Computed values

Li on the Zn site (Li_Zn) (8-fold site) in Ca2Ag4Zn3Al [C222, orthorhombic] (1 out of 9) was studied in r2SCAN meta-GGA (remark: doubtful), where its density of states within about 0.4 eV of the Fermi energy equals 0.401 states/eV per atom.